Computed values

dissociation of adsorbed Mo(CH2CHCHCH2)2 into adsorbed Mo(CH2CHCHCH2)(CH2CHCCH2) and H on Mo(110) by r²SCAN+rVV10//rev-vdW-DF2 (remark: the same calculation in rev-vdW-DF2 missed its lab check; the barrier may be far too high, as the path may not begin at the reactant's lowest pose) → forward activation barrier from the adsorbed reactant 1.01 eV
dehydrated amorphous SiO2 with strained, exposed Si sites and 1.4 free OH/nm², surface Si atom (bonded to 3 O, and to Cl of the adsorbate; 1.5 Å below the adsorbate-free surface's top heavy atom) beside reacted Si2Cl6 (split into Cl5Si2 (on O) and Cl (on Si)), coverage 0.69 per nm² by PBEsol ΔSCF on r²SCAN+rVV10 geometries (remark: its lab check passed, but had no case like this; one small patch, and a learned potential made the glass; the surface is metastable, as it has a lower form; other products may be lower) → Si 2p3/2 binding energy (referenced to the vacuum level of the adsorbate-free surface, calibrated to one measured line) 108.81 eV, Si 2p3/2 relative binding energy (substrate line set to zero) 0.24 eV
Si0.5Ge0.5(100)(2×1) with one Cl per dimer atom, etch step (*Ge)(*Si)SiCl2 → the surface without it + SiCl2(g) (SiCl2 leaving; once the site has reacted with 1 HCl), 1.22 nm² cell by RPBE//r²SCAN+rVV10 (remark: r2SCAN+rVV10 missed its lab check on desorption; includes the strain of a crowded layer; one random arrangement of the alloy; the product is barely a minimum) → energy change on desorption of the gaseous product -0.33 eV
gas-phase dissociative electron attachment e⁻ + CH3CO → CMe + O⁻, parent molecule: acetyl radical by CCSD(T)//ωB97X-D3(BJ) (remark: not checked against measurements) → thermodynamic energy threshold E_thr at 0 K 6.35 eV